DFT results

1. NiZnO4 [Amm2], on the lattice of NiCdO4: DFT (LDA) magnetic moment per atom 0.00 μB/atom
2. HfSnSe3Te [Cm], biaxial ε_∥ = +1%, (100) plane: PBE+D3(BJ) longest center-to-vertex distance in the Hf coordination polyhedron 2.965 Å, (100) out-of-plane strain -1.086 %
3. La2RuAlO6 [P4/mmm]: HSEsol magnetic moment per atom 0.10 μB/atom
4. MgCd2ZnSe4 [Amm2]: HSE06@PBE calculated band gap 1.90 eV